A nanosheet of GaSe was studied in DFT (PBE), where its ionization potential equals 5.83 eV.
The (010) surface of Si2COS (Cc) (9.3 Å film) was studied in DFT (PBEsol), where its ionization potential equals 6.23 eV.